{"compound": "La3Rh2Pt", "space_group": "C2/c", "method": "DFT (r2SCAN)", "theoretical density [g/cm3]": 9.36, "signed distance to the hull of all other phases (positive above) [meV per atom]": 18, "cohesive energy of the solid [eV atom⁻¹]": 5.67, "electronic density of states at the Fermi level N(E_F) [per eV per atom]": 0.47}
{"compound": "ScVO3", "space_group": "Pnma", "method": "DFT (r2SCAN)", "theoretical density [g/cm3]": 4.66, "signed distance to the hull of all other phases (positive above) [meV per atom]": 40, "cohesive energy of the solid [eV atom⁻¹]": 6.66}
{"compound": "ScNbOSe3", "space_group": "R-3m", "method": "r²SCAN+rVV10", "theoretical density [g/cm3]": 5.72, "signed distance to the hull of all other phases (positive above) [meV per atom]": 212, "cohesive energy of the solid [eV atom⁻¹]": 5.33, "electronic density of states at the Fermi level N(E_F) [per eV per atom]": 0.23}
{"compound": "Bi", "space_group": "P2_1/m", "method": "DFT (r2SCAN)", "theoretical density [g/cm3]": 9.62, "cohesive energy of the solid [eV atom⁻¹]": 2.25, "electronic density of states at the Fermi level N(E_F) [per eV per atom]": 0.233, "experimental value": "Bi (R-3m): cohesive energy = 210 kJ/mol, or 2.18 eV per atom (atomization enthalpy at 0 K); Bi (native bismuth, R-3m): density = 9.8 g/cm³"}